Computed values

1T-PtSSe; optB88-vdW (remark: doubtful: it relaxed to a cell whose proportions differ from the given one's by over 8%); ΔH$_{f}$ -0.4 eV/atom